Computed values

With DFT (r2SCAN), we obtain for trigonal Mg6Pd2Cu (P-3m1) a volume of 17.4 Å³/atom. With r2SCAN+D3(BJ)-ATM, we obtain for orthorhombic CuGa2PSeS (C2221) a volume of 20.0 Å³/atom. Calculations on a (0 1 0) slab of monoclinic V2CuGa (P21/m) (film 6.2 angstroms in thickness) with hybrid DFT (HSE06) yield a computed band gap of 0.00 eV. With DFT (PBEsol), we obtain for V_Si (q = 0) in tetragonal TiSiC2 (P-4m2) (32-atom supercell, elemental reference states) (remark: doubtful) a defect formation energy of 7.66 eV. With DFT (PBEsol), we obtain for V_Ni (q = 0) (site 1 of 2) in rhombohedral Ni2GaGeO6 (R3) (40 atoms/cell) a density of states within about 0.4 eV of the Fermi level of 0.252 states/eV per atom, a spin polarisation near the Fermi level of 47.62 %, a net spin moment of the cell of 7.968 μB and a largest spin moment on one atom of 1.127 μB. With DFT (r2SCAN), we obtain for orthorhombic Ru5Pt2 (Immm) a lattice constant a of 2.697 Å, a lattice constant b of 3.810 Å, a lattice constant c of 19.12 Å, a density of 15.14 g/cm³, a mean distance to the nearest neighbour of 2.642 Å and a shortest distance between two atoms of 2.606 Å. With hybrid DFT (HSE06), we obtain for tetragonal Y5AsSb4 (I4/mmm) (remark: doubtful: it includes the strain energy of another functional's geometry) an energy of formation of -1.47 eV/atom. Calculations on V_Te (q = 0) (site 1 of 2) in monoclinic In5Te6 (C2/m) (supercell of 33 atoms, under indium-rich conditions) with SevenNet-l3i5 (machine-learned potential) yield a defect formation energy of 0.34 eV.